Simulation summary

formula; space group; case; theory; result; measured
HfScMg; No. 107; -; DFT (PBEsol); cell volume per atom 22 Å³ per atom; -
In8N4P2SbAs; No. 8; -; PET-OMat-S (machine-learned potential); formation energy 0.1 eV/atom; -
Mn6CrTi5; No. 71; at 5 GPa; DFT (PBEsol); electronic density of states near the Fermi level (within about 0.4 eV) 0.902 states/eV per atom; -
Ge4SiC; No. 156; -; GAM; cell volume per atom 20 Å³ per atom; -
ZnTe; P6422; -3.6% biaxial strain in the (11-20) plane, other dimensions held; HLE17; CBM effective mass 0.10 m0; unstrained ZnTe (phase not stated): electron mass = 0.122 m_e (3.5 K, cyclotron resonance)
Bi2Ti3ZrP2; No. 156; -; DFT-LDA; frequency of the lowest Γ-point optical mode (negative values denote imaginary frequencies) 73.20 1/cm; -
gamma-PbCsI3; -; +0.75% biaxial strain in the (001) plane; DFT-LDA; computed band gap Eg 2.4 eV; -
V3B4; Immm; +1.5% shear strain between [001] and [010]; SCAN+rVV10; electronic density of states near the Fermi level (within about 0.2 eV) 0.389 states/eV per atom; -